Computed values

| Formula | Space group | System | Functional | Remark | Maximum zone-center phonon frequency (no LO-TO splitting) [cm^-1] | experiment |
|---|---|---|---|---|---|---|
| In2GaN3 | No. 164 | +3% biaxial strain in (0001), no Poisson relaxation | MACE-MPA-0 (machine-learned potential) | without LO-TO splitting | 469 | - |
| TaMoC2 | No. 164 | - | SevenNet-0 (machine-learned potential) | without LO-TO splitting | 630 | - |
| rock-salt YSe | No. 225 | - | r2SCAN | without LO-TO splitting | 207 | - |
| NaHF2 | No. 166 | at 6 gigapascals | PBEsol | without LO-TO splitting | 1899 | NaHF2 (R-3m) at ambient pressure: highest zone-centre phonon = 1500 cm⁻¹ (A2u, HF2 asymmetric stretch, broad band, vibrational and neutron spectroscopy) |